DFT results

Compound	Theory	Result
monoclinic Cu2SiS3(010)/SiO2(100) (I-42d)	r²SCAN+rVV10	shortest film–substrate distance 1.62 angstrom
I4/m Nb5Se4(100) on Fm-3m Fe3Si(110)	r²SCAN+rVV10	work of separation 1.60 J/m²; shortest film–substrate distance 2.35 angstrom; work function difference (Nb5Se4 minus Fe3Si) -0.715 eV